First-principles data

Crystal  Space group  System  Functional  Depth of the donor charge transition level from the CBM [eV]  Distance of the deepest charge transition level from the closer band edge [eV]  Defect acceptor level above the valence band edge [eV]  E_f(H_i⁺, EF = E_VBM) [eV]
Cu3PSe4  Pmn21  interstitial H  r2SCAN, against HSE06's band edges  0.55  0.51  0.51  1.31